{"compound": "monoclinic P21/c Hf0.5Zr0.5O2 (001) film sandwiched between short-circuited W(110) electrodes", "system": "8 cation planes thick, ordered alloy, clamped to the polar phase's lattice, twofold axis a along the polar phase's long axis, bcc W strained to fit the film, abrupt single-domain model", "method": "RPBE on r2SCAN+rVV10 geometries", "remark": "not checked against measurements", "energy relative to the same capacitor with the film in the polar phase [meV per formula unit]": -54, "part of the energy relative to the polar capacitor that comes from the two interfaces and the field [J/m²]": 0.20}
{"compound": "shorted capacitor of monoclinic (P21/c) Hf0.5Zr0.5O2 (001) between Ti-ended TiN(111) electrodes", "system": "8 cation planes thick, ordered alloy, clamped to the polar phase's lattice, twofold axis a along the polar phase's long axis, rock-salt TiN strained to fit the film, abrupt single-domain model", "method": "PBEsol on r2SCAN+rVV10 geometries", "remark": "not checked against measurements; the reference film became distorted at an interface", "energy relative to the same capacitor with the film in the polar phase [meV per formula unit]": 0, "part of the energy relative to the polar capacitor that comes from the two interfaces and the field [J/m²]": 0.48}